Sc2Ti5B8C3 (P-3m1)
functional: r2SCAN+rVV10
magnetic moment: 0.00 Bohr magnetons per atom

LiCl(100) (Fm-3m) grown on SrSiO3(100) (C2/c), fit 2
functional: r2SCAN+rVV10
work of separation: 0.686 J/m2
d_min (film–substrate): 1.88 Å
interfacial dipole: 1.66 eV

F-43m CuI(100) on F-43m ZnTe(100), fit 2
functional: r2SCAN+rVV10 with HSE06 band edges
valence band step from ZnTe to CuI: 0.311 eV
conduction band step from ZnTe to CuI: 0.832 eV

MgO(100) (Fm-3m) contacted by NiB(010) (Cmcm)
functional: r2SCAN+rVV10 with HSE06 band edges
remark: this method failed a lab check: a barrier's change between two metals on one substrate
n-SBH: 3.19 eV
p-SBH: 3.51 eV

R-3m CdCl2(0001) on I-42d AgGaTe2(101)
functional: r2SCAN+rVV10
work of separation: 0.152 J/m2
d_min (film–substrate): 3.49 Å
interfacial dipole: -0.0436 eV

RaLaFe2O5 (P4/mmm)
functional: DFT-r2SCAN
maximum local magnetic moment: 3.59 μB
saturation magnetic polarisation J_s: 0.00 T
energy advantage of parallel spin alignment over the best alternative arrangement: -167 meV per magnetic atom

Cu2Mg7S8 (P-3m1)
functional: DFT-PBEsol
computed E_gap: 1.77 eV

In0.4375Ga0.5625As/In0.1875Al0.4375Ga0.375As on In0.25Al0.75As(001)
functional: HSE06 + spin-orbit coupling
conduction band step from In0.4375Ga0.5625As to In0.1875Al0.4375Ga0.375As: 0.534 eV
valence band step from In0.1875Al0.4375Ga0.375As to In0.4375Ga0.5625As: 0.284 eV
computed energy gap of In0.4375Ga0.5625As: 0.743 eV
computed energy gap of In0.1875Al0.4375Ga0.375As: 1.56 eV